First-principles data

* Sc2Pd2In in P4/mbm, No. 127: r2SCAN bulk modulus B 109 GPa